{"compound": "bare W(110)", "system": "pentakis(dimethylamido)tantalum adsorbed on a full inhibitor layer of acetic acid (bound by AcOH → C2H3O2* + ½ H2; 7.4 per nm²), 1.48 nm² cell", "method": "r2SCAN+rVV10", "remark": "not checked against measurements", "energy of molecular adsorption, with negative values meaning bound [eV]": -0.65}
{"compound": "tetragonal (P42/nmc) Hf0.5Zr0.5O2 co-doped with La on 6.25% and Ce on 3.12% of the cation sites, with compensating vacancies on 1.56% of the O sites", "system": "stress-free, one quasi-random Zr15Hf14La2CeO63 cell", "method": "r2SCAN+rVV10", "remark": "this method missed its lab check", "orientationally averaged static dielectric constant, clamped cell": 42.3, "lowest principal static κ at fixed strain": 23.3, "intermediate principal component of the static permittivity tensor (clamped)": 48.6, "greatest principal value of the static relative permittivity tensor at zero strain change": 55.0}
{"compound": "reaction NH3* + F* → NH2* + HF* on Rh(111) precovered with 6.0 N per nm²", "system": "1.01 nm² cell", "method": "r2SCAN+rVV10//rev-vdW-DF2", "remark": "the same calculation in rev-vdW-DF2 missed its lab check on clean surfaces' barriers; the layer has a lower arrangement that the search missed; a lower minimum lies just before the saddle; the slab's lower magnetic state isn't used", "activation energy Ea (reference: reactants adsorbed separately) [eV]": 0.97}
{"compound": "pristine Si0.5Ge0.5(100) with tilted dimers in a p(2×2) arrangement", "system": "SiCl4 adsorbed, 1.22 nm² cell, gas at 10 Pa", "method": "transition-state theory on r2SCAN+rVV10", "remark": "not checked against measurements; one random arrangement of the alloy", "log10 of the equilibrium fractional coverage by the intact molecule at 250 °C, ignoring reactions": -8.1}
{"compound": "aqueous [In(C2H3N3)2(H2O)4]³⁺", "system": "octahedral, singlet, ligand bound by 2 ring N, protonated at ring N ×2; ligand, in any protonation state: 1,2,4-triazole", "method": "B3LYP-D4/C-PCM with no outer waters", "harmonic wavenumber of the highest-frequency mode [cm-1]": 3796}
{"compound": "BuPO3H2 adsorbed on amorphous Al2O3 with 7.2 OH per nm²", "system": "coverage 0.45 per nm², intact", "method": "r2SCAN+rVV10", "remark": "one small patch, and a learned potential made the glass; the surface is metastable, as it has a lower form", "surface distortion energy [eV]": 1.14, "adsorbate contribution to the deformation energy [eV]": 0.68, "interaction energy (E_int) of the distorted fragments, adsorbate and surface [eV]": -4.43, "non-local van der Waals contribution to the adsorption energy [eV]": -0.52}
{"compound": "the gas-phase dissociative ionization e⁻ + POF2 → PF2 + O⁺ + 2 e⁻", "method": "CCSD(T)//ωB97X-D3(BJ)", "remark": "not checked against measurements", "thermochemical threshold at 0 K [eV]": 18.61}
{"compound": "amorphous HfO2 surface with an OH density of 6.7 nm⁻²", "system": "reaction O-H* + Hf(NMe2)4 → O-Hf(NMe2)3* + HNMe2 (Hf(NMe2)4 = tetrakis(dimethylamido)hafnium) at a full inhibitor layer of aniline (bound by aniline + OH* → C6H6N* + H2O; 4.2 per nm²), 1.19 nm² cell, gas at 10 Pa", "method": "transition-state theory on ωB97M-V//r2SCAN+rVV10", "remark": "not checked against measurements; a surface atom is drawn up, over an unknown barrier; an unconfirmed saddle; one patch of a glass that a learned potential made; with estimated vibrations", "log10 of the net turnover frequency in s⁻¹ at 150 °C, neglecting competing reactions": -25.6, "log10 of the net turnover frequency in s⁻¹ at 250 °C, neglecting competing reactions": -21.7, "log10 of the net turnover frequency in s⁻¹ at 350 °C, neglecting competing reactions": -19.1}
{"compound": "surface reaction AlClF* → AlF* + Cl* on the Al-terminated γ-TiAl(110) surface", "method": "rev-vdW-DF2", "remark": "this method puts whole depositions too far uphill", "energy change of the surface reaction, each species adsorbed on its own [eV]": 0.39}
{"compound": "polar orthorhombic (Pca21) Hf0.5Zr0.5O2 with Al on 12.5% of the cation sites and Nb on 12.5% of the cation sites", "system": "stress-free, one quasi-random Hf12Zr12Al4Nb4O64 cell, uniform polarization reversal with the polar and spacer layers swapping roles", "method": "HSE06 on r2SCAN+rVV10 geometries", "calculated E_gap (at the transition state) [eV]": 4.81}
{"compound": "the gas-phase dissociation MnOBr2⁺ (rearranged) → MnBr2⁺ + O", "method": "ωB97M-V//ωB97X-D3(BJ)", "remark": "not checked against measurements; unsure, as CCSD(T) disagrees; spin-contaminated", "dissociation energy at 0 K [eV]": 2.71}
{"compound": "aqueous-phase reaction Si(C2H3O2)2(OH)2 + H2O → Si(C2H3O2)2(OH)3⁻ + H⁺", "system": "ligand, in any protonation state: acetate", "method": "PBE0-D3(BJ)/SMD//B3LYP-D4 with no outer waters and a literature proton hydration energy", "remark": "the same calculation in ωB97M-V/SMD missed its lab check; the method's mean absolute error on like measurements is 4.1 log units", "pK_a at 25 °C": 3.7}
{"compound": "vacuum-separated ZrO2 (-101) slab containing 8 cation layers and constructed from the monoclinic structure (space group P21/c)", "system": "with 1 × (O replaced by 2 F) on each face per 35 Å² cell", "method": "r2SCAN+rVV10", "remark": "not checked against measurements", "mean cation Bader charge QB in cation layer 1 from the surface, averaged over the upper and lower faces [e]": 2.69, "mean cation Bader charge QB in cation layer 2 from the surface, averaged over the upper and lower faces [e]": 2.68, "mean cation Bader charge QB in cation layer 3 from the surface, averaged over the upper and lower faces [e]": 2.67, "mean cation Bader charge QB in cation layer 4 from the surface, averaged over the upper and lower faces [e]": 2.68}
{"compound": "a 5-atom Co cluster on bare GaN(10-10)", "system": "unreacted with the surface", "method": "PBEsol", "remark": "the same calculation in r2SCAN+rVV10 missed its lab check; its magnetic state differs between methods", "energy of the heaped or upright form less the flat-lying form [eV]": 0.42}
{"compound": "the gas-phase reaction Mo(OEt)6 → Mo(OH)(OEt)5 + C2H4", "method": "ωB97M(2)//PBE0-D3(BJ)", "remark": "not checked against measurements", "reaction enthalpy at 298 K [kJ/mol]": 79.6}
{"compound": "Al-Ti compound Al3Ti", "space_group": "I4/mmm", "system": "0.2 at.% excess Ti, D022 structure", "method": "PBEsol + transition-state theory with r2SCAN vibrations", "remark": "the same calculation in r2SCAN missed its lab check on diffusion in compounds", "local Arrhenius slope −kB ∂ln D/∂(1/T) at 300 °C for net-transport, non-tracer D of Ti within the basal plane [eV]": 3.06, "log10[D_Ti (cm² s⁻¹)] for net mass transport, not tracer diffusion, at 100 °C, ⊥ c": -44.5, "log10[D_Ti (cm² s⁻¹)] for net mass transport, not tracer diffusion, at 300 °C, ⊥ c": -30.1, "log10[D_Ti (cm² s⁻¹)] for net mass transport, not tracer diffusion, at 400 °C, ⊥ c": -26.1}
{"compound": "Si3N4-on-GaN heterostructure with (1-100) substrate orientation", "system": "Ga atom (bonded to 4 N at 1.93 to 1.99 Å; 1.7 Å into the GaN from the interface) in a stack", "method": "HSE06", "remark": "one small model of the interface", "ground-state Ga partial charge from intrinsic atomic orbitals [e]": 0.85}
{"compound": "pristine C54-TiSi2(001)", "system": "tetrakis(dimethylamido)hafnium adsorbed on a full inhibitor layer of bis(dimethylamino)dimethylsilane (bound by SiMe2(NMe2)2 → SiC4H12N* + C2H6N*; 1.3 per nm²), less one molecule per cell,, 1.57 nm² cell", "method": "r2SCAN+rVV10", "remark": "not checked against measurements; includes a rearrangement of the surface; the slab has a lower form", "energy of molecular adsorption, with negative values meaning bound [eV]": -3.21}
{"compound": "intermediate in the aqueous cleavage of the Si-O bond of Si(OSi(OH)3)2F-OSi(OH)3 (a cluster model of SiO2) by F⁻", "system": "3 further explicit waters, etchant at 1 mol/L, associative path; at this point: adduct", "method": "B3LYP-D4/C-PCM", "length of the Si–O bond to the leaving group [angstrom]": 1.651}
{"compound": "α-cristobalite SiO2(101) at a single-silanol coverage of 4.9 groups/nm²", "system": "etch step (*O)3Si(OCH3) + HF(g) + H2O(g) → (*O)2SiF(OCH3) + *OH + H2O(g) (HF breaking the Si-O back bond, with H2O as the proton's relay), 1.63 nm² cell", "method": "rev-vdW-DF2//r2SCAN+rVV10", "remark": "r2SCAN+rVV10 missed its lab check on barriers; the product is barely a minimum", "reverse barrier height measured from the adsorbed product state [eV]": -0.10}
{"compound": "hcp Ru", "system": "complex formed by substitutional Zn and a monovacancy, in the lowest form on its migration path", "method": "RPBE", "remark": "a rival form or path lies close; the same calculation in PBEsol missed its lab check", "trace of the relaxation volume tensor [Å3]": -3.2}
{"compound": "Si(110) surface with each topmost Si atom bonded to one H atom", "system": "etch step (*Si)(*SiH)SiF2 + HF(g) → (*Si)SiF3 + *SiH2 (HF breaking the Si-Si chain bond; once the site has reacted with 1 HF), 1.25 nm² cell", "method": "HSE06-D3(BJ)//r2SCAN+rVV10 with a ωB97M-V cluster correction", "remark": "not checked against measurements", "adsorption energy ΔE_ads of the unreacted species (more negative = more strongly bound) [eV]": -0.24, "ΔE_rxn from isolated reactants to product [eV]": -0.70}
{"compound": "amorphous Ga-Zn oxide (Ga:Zn = 5:1)", "system": "H atom (neighbours Zn at 1.83 Å (which has 4 O); nearest O at 2.27 and 2.40 Å) with the most spin in its sphere at interstitial H (charge 0; as H on metal; nearest metals Zn at 1.8 Å, Zn at 2.3 Å, Ga at 2.5 Å, Ga at 2.9 Å and Ga at 3.1 Å)", "method": "HSE06 on r2SCAN geometries", "remark": "a learned potential made the glass; this form is never the stable one in HSE06", "s-orbital spin population in the atom's PAW sphere [electrons]": 0.316}
{"compound": "O vacancy near the interface of La-doped HfO2/SiO2 on Si(001)", "system": "0.2 Å into the amorphous HfO2 from interface 2, the first interface of SiO2 with HfO2, total charge 0, reaction: the O vacancy + H2 → 2 H on its cations", "method": "r2SCAN", "remark": "one path at one site in one model; the bonds that change differ from those named; not checked against measurements", "relative energy of the initial state (zero: separated neutral site and H2 gas molecule) [eV]": 0.51, "ETS − E(site⁰) − E(H2, gas) [eV]": 0.77, "EFS relative to neutral site + H2(g) [eV]": 0.13}